{"formula": "SiO2(101) surface (α-cristobalite) bearing 4.9 OH/nm² as single silanols", "case": "reaction O-AlMe(OiPr)* + O → O-AlMe(OCMe2)* + OH (hydrogen abstraction by a radical; following O-H* + AlMe2(OiPr) → O-AlMe(OiPr)* + CH4; the grafted Al is bonded to one O and one OH of the surface), 1.63 nm² cell", "xc": "ωB97M-V//r2SCAN+rVV10", "remark": "not checked against measurements", "reaction energy (from the separated reactants to the separated products) [eV]": -0.27}